Calculated properties

Q: What does r²SCAN give for Mg substituting for Sn in Cu2SnTe3 (Cm) (1 in 5)?
A: The a-axis lattice constant is 7.476 angstrom, the b is 12.98 angstrom, the lattice constant c is 4.297 angstrom, the mean distance between the dopant and its 4 nearest neighbours is 2.777 angstrom and the relative change in mean atomic volume is -1.013 %.

Task: estimate the r²SCAN result for the point defect Ta_{Ca} in SrCaGaSi (Amm2, orthorhombic) (1 of 7 replaced).
Answer: a-axis lattice constant 4.121 angstrom, b 4.474 angstrom, lattice constant c 11.54 angstrom, mean distance between the dopant and its 7 nearest neighbours 2.896 angstrom and relative change in mean atomic volume -2.549 %